Computed values

r2SCAN run on IrLaBa3O6 in R-3c, (01-12) surface plane, terminated by half a layer of BaLa over O, from the bulk band edges (remark: The ionisation energy lies outside the usual range, so it may be wrong) finished: ionisation energy = 1.1 eV
HSE06 run on diamond (C), magnesium substitutional complexed with a tin substitutional finished: association energy (isolated defects minus complex) for Mg_C[+] + Sn_C[0] + h⁺ -> (Mg_C-Sn_C)[2+] = 4.88 eV, association energy (isolated defects minus complex) for Mg_C[+] + Sn_C[0] -> (Mg_C-Sn_C)[+] = 4.82 eV, association energy (isolated defects minus complex) for Mg_C[0] + Sn_C[0] -> (Mg_C-Sn_C)[0] = 5.36 eV, association energy (isolated defects minus complex) for Mg_C[−] + Sn_C[0] -> (Mg_C-Sn_C)[−] = 2.69 eV, association energy (isolated defects minus complex) for Mg_C[2−] + Sn_C[0] -> (Mg_C-Sn_C)[2−] = 0.43 eV